[r²SCAN] amorphous ternary oxide containing gallium and zinc in a mole ratio of 2 to 1, O atom (bonded to 3 Ga and 1 Zn; to 2 Ga and 1 Zn without the defect; 2.08 Å from the defect) at an O vacancy holding two H (charge +2; as one H on metal and a hydroxyl; the missing O was bonded to 3 Ga; nearest metals Ga at 1.6 Å, Ga at 2.0 Å, Ga at 2.3 Å, Zn at 3.1 Å and Ga at 3.2 Å) (remark: not checked against measurements; a learned potential made the glass; without the cell's charged background, about 0.2 eV higher per unit of positive charge; with the core hole its sign may differ): initial-state O 1s core-level binding energy shift relative to the O average in the defect-free film = 0.98 eV, initial-state O 1s core-level binding energy shift relative to the same atom in the defect-free structure = 1.30 eV
[r²SCAN] amorphous phase of In-Ga-Zn-O with 1:3:6 cation stoichiometry, O atom (bonded to 2 Ga and 2 Zn; 3.52 Å from the defect) at interstitial H (charge -1; as a hydroxyl; nearest metals Zn at 2.5 Å, Zn at 2.6 Å, Zn at 2.7 Å, Ga at 2.8 Å and Ga at 2.8 Å) (remark: not checked against measurements; a learned potential made the glass; metals trap two of the electrons, and in HSE06 such forms are almost never as stable as charge +1; without the cell's charged background, about 0.2 eV higher per unit of positive charge; with the core hole its sign may differ): initial-state O 1s core-level binding energy shift relative to the O average in the defect-free film = 0.27 eV, initial-state O 1s core-level binding energy shift relative to the same atom in the defect-free structure = 0.09 eV
[r²SCAN] amorphous phase of In-Ga-Zn-O with 5:1:6 cation stoichiometry, O atom (bonded to 1 In and 3 Zn; 3.33 Å from the defect) at an O vacancy holding one H (charge -1; as H on metal; the missing O was bonded to 1 In, 1 Ga and 1 Zn; nearest metals Ga at 1.6 Å, In at 2.2 Å, Zn at 2.9 Å, In at 3.3 Å and In at 3.5 Å) (remark: not checked against measurements; a learned potential made the glass; it may ionize in a larger cell; metals trap two of the electrons, and in HSE06 such forms are almost never as stable as charge +1; without the cell's charged background, about 0.2 eV higher per unit of positive charge; with the core hole its sign may differ): initial-state O 1s core-level binding energy shift relative to the O average in the defect-free film = -0.10 eV, initial-state O 1s core-level binding energy shift relative to the same atom in the defect-free structure = -0.18 eV
[r²SCAN] InGaZnO4 (amorphous, low density, 4.75 g/cm³), O atom (neighbours Zn at 1.86 Å (which has 3 O), Zn at 1.93 Å (4 O), In at 2.05 Å (5 O)), quenched sample no. 1, free of defects (remark: not checked against measurements; a learned potential made the glass): initial-state O 1s core-level binding energy shift relative to the O average in the defect-free film = -0.08 eV
[r²SCAN] amorphous In-Ga oxide (In:Ga = 1:1), O atom (bonded to 3 In and 1 Ga; to 4 In and 1 Ga without the defect; 3.08 Å from the defect) at an O vacancy (charge 0; the missing O was bonded to 4 In; nearest metals In at 1.7 Å, In at 2.1 Å, In at 2.5 Å, In at 2.6 Å and Ga at 3.8 Å) (remark: not checked against measurements; a learned potential made the glass; includes a lasting rearrangement of the glass; with the core hole its sign may differ): initial-state O 1s core-level binding energy shift relative to the O average in the defect-free film = -0.57 eV, initial-state O 1s core-level binding energy shift relative to the same atom in the defect-free structure = -0.25 eV
[r²SCAN] amorphous ternary oxide containing indium and zinc in a mole ratio of 1 to 2, O atom (of a hydroxyl; neighbours Zn at 1.98 Å (which has 4 O), Zn at 2.10 Å (5 O), Zn at 2.14 Å (5 O); H at 0.986 Å; 0.99 Å from the defect) at interstitial H (charge -1; as a hydroxyl; nearest metals Zn at 2.3 Å, Zn at 2.6 Å, Zn at 2.6 Å, Zn at 2.6 Å and Zn at 2.7 Å) (remark: not checked against measurements; a learned potential made the glass; it may ionize in a larger cell; metals trap two of the electrons, and in HSE06 such forms are almost never as stable as charge +1; without the cell's charged background, about 0.2 eV higher per unit of positive charge; with the core hole its sign may differ): initial-state O 1s core-level binding energy shift relative to the O average in the defect-free film = 0.81 eV, initial-state O 1s core-level binding energy shift relative to the same atom in the defect-free structure = 0.27 eV
[r²SCAN] amorphous ternary oxide containing indium and gallium in a mole ratio of 1 to 2, O atom (neighbours Ga at 1.81 Å (which has 4 O), Ga at 1.87 Å (6 O), Ga at 1.93 Å (5 O)), quenched sample no. 2, free of defects (remark: not checked against measurements; a learned potential made the glass): initial-state O 1s core-level binding energy shift relative to the O average in the defect-free film = -0.02 eV
[r²SCAN] amorphous phase of In-Ga-Zn-O with 3:1:2 cation stoichiometry, O atom (bonded to 3 In and 1 Zn; 3.61 Å from the defect) at an O vacancy holding one H (charge +1; as H on metal; the missing O was bonded to 2 In and 2 Zn; nearest metals Zn at 1.9 Å, In at 2.1 Å, In at 2.9 Å, Zn at 3.1 Å and Ga at 3.1 Å) (remark: not checked against measurements; a learned potential made the glass; without the cell's charged background, about 0.2 eV higher per unit of positive charge; with the core hole its sign may differ): initial-state O 1s core-level binding energy shift relative to the O average in the defect-free film = -0.21 eV, initial-state O 1s core-level binding energy shift relative to the same atom in the defect-free structure = -0.14 eV
[r²SCAN] amorphous ternary oxide containing gallium and zinc in a mole ratio of 1 to 1, O atom (bonded to 2 Ga and 1 Zn; 3.44 Å from the defect) at an O vacancy holding one H (charge +1; as H on metal; the missing O was bonded to 2 Ga and 1 Zn; nearest metals Zn at 1.9 Å, Ga at 2.1 Å, Ga at 2.2 Å, Ga at 3.2 Å and Zn at 3.2 Å) (remark: not checked against measurements; a learned potential made the glass; without the cell's charged background, about 0.2 eV higher per unit of positive charge; with the core hole its sign may differ): initial-state O 1s core-level binding energy shift relative to the O average in the defect-free film = -0.01 eV, initial-state O 1s core-level binding energy shift relative to the same atom in the defect-free structure = -0.08 eV
[r²SCAN] amorphous phase of In-Ga-Zn-O with 2:1:1 cation stoichiometry, O atom (bonded to 2 Ga and 2 Zn; 3.26 Å from the defect) at interstitial H (charge -1; as a hydroxyl; nearest metals Zn at 2.4 Å, Zn at 2.5 Å, In at 2.6 Å, In at 2.8 Å and In at 3.0 Å) (remark: not checked against measurements; a learned potential made the glass; metals trap two of the electrons, and in HSE06 such forms are almost never as stable as charge +1; without the cell's charged background, about 0.2 eV higher per unit of positive charge; with the core hole its sign may differ): initial-state O 1s core-level binding energy shift relative to the O average in the defect-free film = 0.29 eV, initial-state O 1s core-level binding energy shift relative to the same atom in the defect-free structure = -0.17 eV
[r²SCAN] amorphous ternary oxide containing indium and zinc in a mole ratio of 1 to 1, O atom (bonded to 4 In; 3.83 Å from the defect) at an O vacancy (charge 0; the missing O was bonded to 3 In and 1 Zn; nearest metals Zn at 1.9 Å, In at 2.1 Å, In at 2.2 Å, In at 2.7 Å and Zn at 3.3 Å) (remark: not checked against measurements; a learned potential made the glass; the structure isn't a minimum in HSE06; it may ionize in a larger cell; with the core hole its sign may differ): initial-state O 1s core-level binding energy shift relative to the O average in the defect-free film = -0.11 eV, initial-state O 1s core-level binding energy shift relative to the same atom in the defect-free structure = 0.05 eV
[r²SCAN] amorphous ternary oxide containing indium and zinc in a mole ratio of 5 to 1, O atom (bonded to 4 In; 3.07 Å from the defect) at an O vacancy (charge +2; the missing O was bonded to 2 In and 1 Zn; nearest metals In at 1.9 Å, Zn at 2.0 Å, In at 2.2 Å, In at 3.0 Å and In at 3.2 Å) (remark: not checked against measurements; a learned potential made the glass; the structure isn't a minimum in HSE06; without the cell's charged background, about 0.2 eV higher per unit of positive charge; with the core hole its sign may differ): initial-state O 1s core-level binding energy shift relative to the O average in the defect-free film = 0.14 eV, initial-state O 1s core-level binding energy shift relative to the same atom in the defect-free structure = -0.09 eV
[r²SCAN] glassy Ga2O3, O atom (bonded to 4 Ga; to 3 Ga without the defect; 2.76 Å from the defect) at an O vacancy (charge +2; the missing O was bonded to 3 Ga; nearest metals Ga at 1.7 Å, Ga at 2.0 Å, Ga at 2.0 Å, Ga at 3.0 Å and Ga at 3.5 Å) (remark: not checked against measurements; a learned potential made the glass; includes a lasting rearrangement of the glass; without the cell's charged background, about 0.2 eV higher per unit of positive charge; with the core hole its sign may differ): initial-state O 1s core-level binding energy shift relative to the O average in the defect-free film = 0.02 eV, initial-state O 1s core-level binding energy shift relative to the same atom in the defect-free structure = 0.18 eV
[r²SCAN] amorphous ternary oxide containing indium and gallium in a mole ratio of 3 to 1, O atom (bonded to 3 In; 2.54 Å from the defect) at interstitial H (charge +1; as a hydroxyl; nearest metals In at 2.6 Å, In at 2.7 Å, In at 2.8 Å, Ga at 2.9 Å and In at 3.5 Å) (remark: not checked against measurements; a learned potential made the glass; without the cell's charged background, about 0.2 eV higher per unit of positive charge; with the core hole its sign may differ): initial-state O 1s core-level binding energy shift relative to the O average in the defect-free film = -0.01 eV, initial-state O 1s core-level binding energy shift relative to the same atom in the defect-free structure = 0.16 eV
[r²SCAN] amorphous ternary oxide containing indium and zinc in a mole ratio of 1 to 3, O atom (neighbours Zn at 1.91 Å (which has 5 O), Zn at 1.99 Å (4 O), Zn at 2.05 Å (4 O), In at 2.11 Å (5 O)), quenched sample no. 4, free of defects (remark: not checked against measurements; a learned potential made the glass): initial-state O 1s core-level binding energy shift relative to the O average in the defect-free film = -0.15 eV
[r²SCAN] amorphous phase of In-Ga-Zn-O with 4:2:3 cation stoichiometry, O atom (bonded to 1 In and 2 Ga; 3.06 Å from the defect) at an O vacancy holding one H (charge +1; as H on metal; the missing O was bonded to 2 In and 1 Zn; nearest metals In at 2.0 Å, Zn at 2.1 Å, In at 2.1 Å, Ga at 3.5 Å and In at 3.5 Å) (remark: not checked against measurements; a learned potential made the glass; without the cell's charged background, about 0.2 eV higher per unit of positive charge; with the core hole its sign may differ): initial-state O 1s core-level binding energy shift relative to the O average in the defect-free film = -0.10 eV, initial-state O 1s core-level binding energy shift relative to the same atom in the defect-free structure = 0.08 eV